tetragonal La4NiB14 [P4/mnc] by r2SCAN meta-GGA → volume 11.7 Å^3/atom
hexagonal Pt2NbGa [P6_3/mmc] by r2SCAN meta-GGA → heat of formation -0.68 eV per atom
Rb2N2Cl [C2/m] by r²SCAN+rVV10 shifted to the HSE06 gap → calculated E_onset − Eg 0.35 eV, direct absorption onset at α = 10 μm⁻¹ 1.80 eV, 589 nm absorption coefficient due to k-conserving transitions 42 per μm, η_max of an ideal 0.5 μm thick solar cell (direct transitions only) 18.7 %
Fe9Rh7 [Pm-3m] by r2SCAN meta-GGA → average Bader volume of Fe 10.7 Å^3, average Bader volume of Rh 16.5 Å^3